Calculated properties

Calculations on SrTiO₃ (perovskite, 4 f.u. cell, 1 Zr in place of Ti) ((111) film at +2% biaxial strain, space group P1, pseudocubic axes a ≤ b ≤ c) with PBEsol on r2SCAN+rVV10 geometries (remark: this method missed its lab check; for one orientation of the dopants) yield an optical permittivity along a of 5.48, an optical permittivity along b of 5.52 and an optical permittivity along c of 5.40. Calculations on rutile-type TiO₂ with 2 substitutional Al on the Ti sublattice and 1 vacancy on the O sublattice per 8-formula-unit cell (lowest arrangement found, (101) film at -2% biaxial strain, space group P1, the ideal rutile cell's axes) with PBEsol on r2SCAN+rVV10 geometries (remark: this method missed its lab check) yield an optical permittivity along a of 5.71, an optical permittivity along b of 5.67 and an optical permittivity along c of 6.53. Calculations on NaTaO₃ perovskite ((001) film at -3% biaxial strain, space group Pna21, pseudocubic axes a ≤ b) with DFT (PBEsol) (remark: the same calculation in PBEsol on the r2SCAN+rVV10 structure missed its lab check) yield an optical permittivity along a of 5.21, an optical permittivity along b of 5.21 and an optical permittivity along c of 5.08. Calculations on RP-phase Sr₃Zr₂O₇ ((001) film at +2% biaxial strain, space group Cmc21, the ideal Ruddlesden-Popper cell's axes a ≤ b) with PBEsol on r2SCAN+rVV10 geometries (remark: this method missed its lab check) yield an optical permittivity along a of 4.37, an optical permittivity along b of 4.37 and an optical permittivity along c of 4.32. Calculations on rutile-type TiO₂ with 2 substitutional La on the Ti sublattice and 1 vacancy on the O sublattice per 8-formula-unit cell (lowest arrangement found, (101) film clamped to the lattice of MoO2, space group P1, the ideal rutile cell's axes) with DFT (PBEsol) (remark: the same calculation in PBEsol on the r2SCAN+rVV10 structure missed its lab check; the rutile cell is probably only metastable; the rutile cell is partly reconstructed; for one orientation of the dopants) yield an optical permittivity along a of 5.07, an optical permittivity along b of 5.06 and an optical permittivity along c of 5.41. With PBEsol on r2SCAN+rVV10 geometries, we obtain for SrTiO₃ (perovskite, 4 f.u. cell, 1 Hf in place of Ti) ((110) film at +2% biaxial strain, space group P1, pseudocubic axes a ≤ b) (remark: this method missed its lab check; for one orientation of the dopants) an optical permittivity along a of 5.50, an optical permittivity along b of 5.48 and an optical permittivity along c of 5.34. With PBEsol on r2SCAN+rVV10 geometries, we obtain for rutile TiO2 with 2 Al for Ti and 1 O vacancy in 8 formula units (lowest arrangement found, (110) film clamped to the lattice of MoO2, space group P1, the ideal rutile cell's axes a ≤ b) (remark: this method missed its lab check) an optical permittivity along a of 5.23, an optical permittivity along b of 5.20 and an optical permittivity along c of 6.42. With PBEsol on r2SCAN+rVV10 geometries, we obtain for perovskite SrTiO₃ with 1 substitutional Ti_Sr and 1 V_Sr in 8 formula units (lowest arrangement found, stress-free, space group P1, pseudocubic axes a ≤ b ≤ c) (remark: this method missed its lab check; functionals give different space groups) an optical permittivity along a of 5.89, an optical permittivity along b of 6.00 and an optical permittivity along c of 5.32. With r2SCAN+rVV10, we obtain for SrZrO₃ perovskite ((111) film at -2% biaxial strain, space group P21/c, pseudocubic axes a ≤ b ≤ c) (remark: not checked against measurements; from finite fields, so perhaps 2-3% low) an optical permittivity along a of 4.23, an optical permittivity along b of 4.27 and an optical permittivity along c of 4.27. With PBEsol on r2SCAN+rVV10 geometries, we obtain for rock-salt MgO with 2 Sr for Mg in 16 formula units (one quasi-random cell, stress-free, space group Fmmm, pseudocubic axes a ≤ b ≤ c) (remark: this method missed its lab check) an optical permittivity along a of 3.40, an optical permittivity along b of 3.40 and an optical permittivity along c of 3.40. Calculations on perovskite SrTiO3 with 1 In for Ti and 1 Ta for Ti in 4 formula units (lowest arrangement found, stress-free, space group P1, pseudocubic axes a ≤ b ≤ c) with DFT-LDA (remark: the same calculation in PBEsol on the r2SCAN+rVV10 structure missed its lab check) yield an optical permittivity along a of 5.23, an optical permittivity along b of 5.26 and an optical permittivity along c of 5.22. Calculations on SrTiO₃ perovskite ((001) film clamped to the lattice of LaNiO3, space group I4cm, pseudocubic axes a ≤ b) with DFT (PBEsol) (remark: the same calculation in PBEsol on the r2SCAN+rVV10 structure missed its lab check) yield an optical permittivity along a of 6.20, an optical permittivity along b of 6.20 and an optical permittivity along c of 5.63. With DFT (PBEsol), we obtain for (Nb, N) co-substituted perovskite SrTiO₃ (1 Nb on Ti sites and 1 N on O sites per 4 formula units) (lowest arrangement found, stress-free, space group P1, pseudocubic axes a ≤ b ≤ c) (remark: the same calculation in PBEsol on the r2SCAN+rVV10 structure missed its lab check) an optical permittivity along a of 6.22, an optical permittivity along b of 6.22 and an optical permittivity along c of 6.39. Calculations on SrTiO₃ (perovskite, 8 f.u. cell, 1 Cd in place of Sr) (stress-free, space group C2, pseudocubic axes a ≤ b ≤ c) with DFT (PBEsol) (remark: the same calculation in PBEsol on the r2SCAN+rVV10 structure missed its lab check) yield an optical permittivity along a of 6.49, an optical permittivity along b of 6.19 and an optical permittivity along c of 6.19. Calculations on a rutile TiO₂/SnO₂ (101) superlattice (1 and 1 cation planes in turn, stress-free, space group Pc, the ideal rutile cell's axes) with DFT (PBEsol) (remark: the same calculation in PBEsol on the r2SCAN+rVV10 structure missed its lab check) yield an optical permittivity along a of 5.42, an optical permittivity along b of 5.59 and an optical permittivity along c of 6.29. With PBEsol on r2SCAN+rVV10 geometries, we obtain for anatase TiO2 with 4 Te for Ti in 8 formula units (one quasi-random cell, stress-free, space group P1, the ideal anatase cell's axes a ≤ b) (remark: this method missed its lab check; the anatase cell is partly reconstructed; functionals give different forms of the anatase cell) an optical permittivity along a of 5.82, an optical permittivity along b of 5.44 and an optical permittivity along c of 5.80.